Calculated properties

Compound, Space group, System, Method, Remark, γ_surf [J/m2]
Sn2SiGe2, C2/m, "(010) surface, 5.7 Å slab", WC, doubtful: it includes the strain energy of another functional's geometry, 0.7
GaAl3P2As2, P3m1, "(11-20) surface, 7.9 Å film", DFT (PBEsol), -, 0.8
IrIn2, Fm-3m, "(110) surface, 4.5 Å slab", PET-OMat-S (machine-learned potential), -, 0.9
Sc3SeS2, Immm, "(100) surface, 5.5 Å slab", PET-OMat-S (machine-learned potential), -, 0.9
MgIn2Po4, I-42m, "(101) surface, 17.1 Å slab", DFT (PBEsol), -, 0.3
Cs2ReFBr5, I4mm, "(100) surface, 3.7 Å film", SevenNet-l3i5 (machine-learned potential), not the ground state, 0.1
Pt2GeSn, Pmmn, "(100) surface, 7.9 Å slab", r2SCAN+SOC, doubtful: it includes the strain energy of another functional's geometry, 1.1
CaMg6Zn6, P6/mmm, "(10-11) surface, 8.4 Å slab", r2SCAN+D3(BJ)-ATM, -, 1.1
BaCaZnBi2, Cmc21, "(100) surface, 4.8 Å slab", r2SCAN+SOC, doubtful: it includes the strain energy of another functional's geometry, 0.6
TaRhCoZn, I-4m2, "(100) surface, 8.0 Å slab", DFT (PBEsol), -, 2.6
Ag2HgBr4, I-42m, "(101) surface, 5.4 Å slab", r2SCAN+SOC, doubtful: it includes the strain energy of another functional's geometry, 0.1
Al4CO4, Cmc21, "(110) surface, 9.6 Å slab", WC, doubtful: it includes the strain energy of another functional's geometry, 2.5
BeHgS2, R3m, "(11-20) surface, 3.7 Å slab", MACE-MPA-0 (machine-learned potential), -, 0.1
RuPt, P-6m2, "(11-20) surface, 8.2 Å film", DFT-LDA, doubtful: it includes the strain energy of another functional's geometry, 2.8
TiSiC2, P3m1, "(11-20) surface, 4.9 Å slab", r2SCAN meta-GGA, -, 2.2
MgZrIrAl, F-43m, "(110) surface, 6.8 Å slab", HSE06 hybrid DFT, doubtful: it includes the strain energy of another functional's geometry, 1.7